DFT results

Calculations on FeCo5Ga4 (P4/mmm) with PET-OMat-S (machine-learned potential) yield a K0 of 172 GPa.

With PET-MAD-S 1.6 (machine-learned potential), we obtain for YSc2In2N5 (R3m) a K0 of 180 GPa.

Calculations on Ca3Bi3As2PS3 (Cm) with DFT (r2SCAN) yield a K0 of 54 GPa.

With rVV10, we obtain for NbSn2S6 (C2/m) a K0 of 37 GPa.

Calculations on ZnAlGaSe4 (Imma) with MACE-MPA-0+D3(BJ) (machine-learned potential) yield a K0 of 79 GPa.

Calculations on Sr2CuSb (I4/mmm) with optB88-vdW yield a K0 of 35 GPa.

With DFT (r2SCAN), we obtain for Ag2Au6Sn (Imm2) a K0 of 123 GPa.

With MACE-MPA-0 (machine-learned potential), we obtain for NiAuSn6 (C2/m) a K0 of 55 GPa.

Calculations on Zr3PtRhPdAlIn2 (Pm) with MACE-MPA-0 (machine-learned potential) yield a K0 of 116 GPa.

Calculations on Ti4GaC2S (P-6m2) with DFT (PBEsol) yield a K0 of 167 GPa.

With DFT (r2SCAN), we obtain for K2MgSnS4 (I-42m) a K0 of 28 GPa.

Calculations on BaLaZn4 (P6/mmm) with PET-OMAD-S (machine-learned potential) yield a K0 of 41 GPa.

Calculations on Sc3Au2Cu (P4/mmm) with DFT (PBEsol) yield a K0 of 110 GPa.

Calculations on W4Rh5Zn (P4/mmm) with DFT (PBEsol) yield a K0 of 288 GPa.

With SevenNet-l3i5 (machine-learned potential), we obtain for CsRbO (R3m) a K0 of 5 GPa.

Calculations on TaPd9Sb2 (P4/mmm) with PET-OMat-S (machine-learned potential) yield a K0 of 149 GPa.

Calculations on Al2SiTe (I-42d) with DFT (r2SCAN) yield a K0 of 59 GPa.

Calculations on TiSnGe2O8 (Immm) with rigid-ion Morse (force field) yield a K0 of 249 GPa.

With r2SCAN+rVV10, we obtain for InSiTe3 (P-31m) a K0 of 27 GPa.

Calculations on LaAuIn3 (Fmm2) with DFT (PBEsol) yield a K0 of 74 GPa.

With GFN1-xTB (tight binding), we obtain for ordered Al0.5Ga0.5P0.5As0.5 (I-4m2) a K0 of 80 GPa.

Calculations on Ta2Nb4VN7 (P-6m2) with DFT (PBEsol) yield a K0 of 344 GPa.

With MACE-MPA-0 (machine-learned potential), we obtain for TiCr2O6 (P-31m) a K0 of 182 GPa.

Calculations on Ti4In5AgAl6 (Fmmm) with MACE-MPA-0 (machine-learned potential) yield a K0 of 84 GPa.

With PET-OMat-S (machine-learned potential), we obtain for RhCo5Ni (R3m) a K0 of 147 GPa.

With DFT (r2SCAN), we obtain for ordered Ba0.5Sr0.5Se0.75Te0.25 (Pmmm) a K0 of 39 GPa.

With rVV10, we obtain for BiSbSeTe2 (R-3m) a K0 of 35 GPa.

With DFT (PBEsol), we obtain for La9Ga4 (I4/m) a K0 of 43 GPa.

With SevenNet-l3i5 (machine-learned potential), we obtain for Nb8Mn5Fe3 (Pm-3m) a K0 of 190 GPa.

Calculations on Ti3MoN2 (C2/m) with PET-MAD-S 1.6 (machine-learned potential) yield a K0 of 209 GPa.

With DFT (r2SCAN), we obtain for CsRbCdNiF6 (F-43m) (remark: not the ground state) a K0 of 75 GPa.

Calculations on ordered In1.5Ga0.5ScP3 (C222) with PET-OMAD-S (machine-learned potential) yield a K0 of 68 GPa.